DFT-r2SCAN predicts that Sb dopant on the Si lattice site at the Shockley partial with 30° between its line and Burgers vector in Si [Fd-3m] (Burgers vector 1/6⟨112⟩, line along ⟨110⟩, glide plane (111), core structure: glide set, with its core atoms paired along the line, one defect per 15.4 Å of line) (remark: this method missed its lab check) has a defect–dislocation binding energy at E_F = E_V + 0.14 eV, positive for attraction of 0.22 eV and a defect–dislocation binding energy at E_F = E_V + 0.73 eV, positive for attraction of 0.22 eV.